Calculated properties

GGA-PBEsol gives Hg₈Mg₂S₂Te₇Se in Pm a MgHg₄SSe₄–MgHg₄STe₄ mixing energy (R3m endmembers as reference) of -11.77 meV per atom.